DFT results

HSE06 hybrid DFT run on β-gallium(III) oxide in C2/m, #12, oxygen divacancy (V_O–V_O), charge +1, spin 1/2, on the O site with 3 Ga at a mean 1.91 Å and the O site with 3 Ga at a mean 1.87 Å, about C1 symmetry, nucleus: Ga with 4 O at 1.83 to 1.91 Å, 5.79 Å from the atom with the most spin (remark: this charge is never the stable one; the isotropic part lacks core polarization) finished: A_iso(⁶⁹Ga) = 37.5 MHz, Ga-69 dipolar hyperfine constant A_dip (A∥ = A_iso + 2A_dip) = 1.49 MHz
DD-PBE0 on HSE06 geometries run on wurtzite gallium(III) nitride, indium-manganese pair (In_Ga–Mn_Ga), charge 0, spin 2, about Cs symmetry, nucleus: Ga with 4 N at 1.92 to 1.96 Å, 3.22 Å from the atom with the most spin, mean of 2 alike (remark: the isotropic part lacks core polarization) finished: A_iso(⁶⁹Ga) = 15.4 MHz, Ga-69 dipolar hyperfine constant A_dip (A∥ = A_iso + 2A_dip) = 1.04 MHz